DFT results

We ran DFT-HSE06 on orthorhombic HfTi3O8 in Immm and found that its calculated minimum direct band gap is 3.671 eV.

We ran PBEsol+D3(BJ)-ATM on YAlO3 in I4/mcm and found that its formation energy is -3.46 eV/atom. In experiments on YAlO3 (perovskite, Pnma), the formation enthalpy is -1813.4 kJ/mol (298 K).